DFT results

Compound & Symmetry & System & Method & Remark & Result \\
\hline
Sn-N scission by HF2⁻ at an oxidized Sn nitride surface (aqueous, cluster model Sn(OH)3-NHSn(OH)3) & - & pathway with the entering group first bound to the metal, at 1 M etchant with 3 more explicit waters & ωB97M-V/SMD//B3LYP-D4 & this method missed its lab check; includes the metal's uptake of water; the metal may hold too few waters; forms with a further bridge, which can be much lower, were left out & electronic energy ΔE of the prereaction complex referenced to the free reactants -184.5 kJ mol⁻¹; ΔE_el(separated reactants → TS1, Sn–F formation + H transfer) -187.3 kJ mol⁻¹; ΔE_el(INT1, bond intact, new non-aqua ligand on the metal) vs. separated reactants -224.7 kJ mol⁻¹; electronic energy of the second transition state relative to the separated reactants (Sn-F forms and H transfer) -167.6 kJ/mol; electronic energy, with respect to the isolated reactants, of the second intermediate with the bond unbroken and a new group other than H2O bound to the metal centre -237.3 kJ mol⁻¹; relative electronic energy of TS3 (Sn-N scission, separated reactants set to zero) -174.8 kJ mol⁻¹ \\
gaseous SiHF2I & - & name: difluoroiodosilane & ωB97M-V//ωB97X-D3(BJ) & not checked against measurements & EA (adiabatic) 0.46 eV; VDE of the anion 2.44 eV \\
monoclinic (P21/c) HfO2 with Sr on 6.25% of the cation sites and compensating vacancies on 3.12% of the O sites, with the dopants filling adjacent cation planes in turn, normal to the polar phase's c axis & - & stress-free, Hf30Sr2O62 cell & hybrid DFT (HSE06) & not checked against measurements & pseudocubic lattice parameter, shortest axis 5.168 Å; middle pseudocubic lattice parameter 5.192 Å; longest pseudocubic lattice parameter 5.309 Å \\
wurtzite GaN with Sc on 33.3% of the cation sites & - & (0001) film at -2% biaxial strain, one quasi-random Ga32Sc16N48 cell, uniform polarization reversal through the layered hexagonal structure & HSE06 on r²SCAN+rVV10 geometries & not checked against measurements & polarization reversal barrier 450.7 meV per formula unit \\
amorphous phase of In-Ga-Zn-O with 2:1:1 cation stoichiometry & - & O atom (bonded to 3 In; 3.22 Å from the defect) at an O vacancy (charge +2; the missing O was bonded to 2 In and 1 Zn; nearest metals In at 2.5 Å, In at 2.5 Å, Zn at 2.6 Å, Ga at 2.7 Å and Ga at 3.4 Å) & DFT (r2SCAN) & not checked against measurements; a learned potential made the glass; without the cell's charged background, about 0.2 eV higher per unit of positive charge; with the core hole its sign may differ & initial-state contribution to the O 1s binding energy shift from the average over O atoms in the defect-free film -0.35 eV; defect-induced initial-state shift in the O 1s binding energy of the same atom 0.17 eV \\
reaction Ti(Cp)* → Ti(cyclo[CCHCHCHCH])* + H* on γ-TiAl(110) & - & - & non-spin-polarized r²SCAN+rVV10//rev-vdW-DF2 in VASP & the same calculation in rev-vdW-DF2 missed its lab check; these minima needn't be the lowest & intrinsic forward barrier from the minimum immediately before the transition state 1.754 eV; activation energy for the back reaction from the local minimum just after the saddle point 0.676 eV \\
AlIr & Pm-3m & isolated 0.43 nm thick (111) slab, 5-atomic-layer slab, Al termination on both surfaces, 300 K, current ∥ [1-21] & DFT (r2SCAN) & not checked against measurements & G_ball/W (ΔE_F = -0.2 eV) 5.10 G₀/nm; G_ball/W (ΔE_F = -0.1 eV) 4.80 G₀/nm; G_ball/W (ΔE_F = +0.1 eV) 3.17 G₀/nm; G_ball/W (ΔE_F = +0.2 eV) 2.93 G₀/nm \\
amorphous InGaZnO4 with a low mass density of 4.75 g cm⁻³ & - & In atom (neighbours O at 2.09, 2.18, 2.21, 2.29 and 2.29 Å; nearest metal Ga at 2.96 Å; 1.85 Å from the defect) at an O vacancy (charge +2; the missing O was bonded to 2 In and 1 Ga; nearest metals In at 1.9 Å, In at 2.5 Å, Ga at 2.7 Å, Ga at 3.4 Å and In at 3.8 Å) & DFT (r2SCAN) & such values missed their lab check, which had only other elements; a learned potential made the glass & QCC C_Q for In-115 -252 MHz; EFG tensor asymmetry 0.39 \\
amorphous indium-zinc oxide (1:3 In:Zn) & - & O atom (bonded to 1 In and 4 Zn at 2.00 to 2.22 Å), quenched structure 2, no defects & r²SCAN with semicore states & such values missed their lab check; a learned potential made the glass & ¹⁷O quadrupole coupling C_Q (eQV_zz/h) 0.67 MHz \\
the gas-phase dissociative ionization e⁻ + GeCl2(OH2) → GeCl2 + H2O⁺ + 2 e⁻ & - & - & CCSD(T)//ωB97X-D3(BJ) & not checked against measurements & thermochemical reaction threshold ΔE(0 K) 13.03 eV \\
oxidative addition (OA) saddle point of the gas-phase reaction RhCl(CO) + HI → RhHClI(CO) & - & S = 1 pathway & ωB97X-D3(BJ) & - & length of the breaking I–H bond 1.67 Å; Mayer bond order (MBO) of the I–H bond being broken 0.78; Rh-I distance (forming bond) 2.84 Å; BO_Mayer(Rh–I) of the forming bond 0.48; Rh-H distance (forming bond) 1.97 Å; BO_Mayer(Rh–H) of the forming bond 0.18 \\
selenium–yttrium neutral-atom pair in isolation & - & lowest electronic state found, relative to the separated-atom limit & scalar-relativistic CCSD(T) & not checked against measurements & interatomic potential at 1 Å 170.7 eV; interatomic potential at 1.1 Å 113.6 eV; interatomic potential at 1.2 Å 75.90 eV; interatomic potential at 1.4 Å 33.86 eV; interatomic potential at 1.5 Å 22.01 eV; interatomic potential at 1.6 Å 13.48 eV \\